HSE06 predicts that the B-Ge pair (B_Si–Ge_Si) in alpha-quartz silica (charge +1, spin 1, about C1 symmetry, nucleus: O with 1 B at 1.43 Å and 1 Ge at 1.79 Å, 2.49 Å from the atom with the most spin) (remark: HSE06, which gave the structure, may spread the hole too far) has an integrated p spin density inside the atomic PAW sphere of 0.368 electrons.